Q: What does r2SCAN meta-GGA give for KClO₄ (C2/c, No. 15)?
A: The net spin moment is 0.00 μB/atom.